At the DFT (r2SCAN) level, the vanadium interstitial in baddeleyite-type HfO2 (ground-state configuration along the migration path) (remark: a rival form or path lies close; the supercell may bias an open shell's anisotropy; not checked against measurements) shows a lowest principal value of the elastic dipole tensor for q = +2, EF = E_VBM (positive = expansive) of -4.6 eV, a middle of the three eigenvalues of the elastic dipole P, charge state q = +2, Fermi level pinned at the VBM, P > 0 for expansion of 11.3 eV and a largest eigenvalue of the defect force-dipole tensor at charge +2, with the Fermi level at the valence band edge (positive when the defect expands the lattice) of 19.0 eV.
According to DD-r²SCAN, Ni on the Si site in 4H-SiC (most stable configuration of each charge state) (remark: not checked against measurements) has a lowest principal value of the elastic dipole tensor for q = -2, EF = E_VBM (positive = expansive) of 3.2 eV, a middle of the three eigenvalues of the elastic dipole P, charge state q = -2, Fermi level pinned at the VBM, P > 0 for expansion of 3.2 eV and a largest eigenvalue of the defect force-dipole tensor at charge -2, with the Fermi level at the valence band edge (positive when the defect expands the lattice) of 15.5 eV.
According to DD-r²SCAN, the F-As pair (F_i–As_Si) in Si (most stable configuration of each charge state) has a lowest eigenvalue of the elastic dipole tensor in charge state 0 (positive for lattice expansion) of 5.6 eV, a second-largest principal component of the elastic dipole tensor for charge state 0 (positive if the defect expands the lattice) of 6.2 eV and an elastic dipole tensor, max. principal value (q = 0, > 0 for expansion) of 6.2 eV.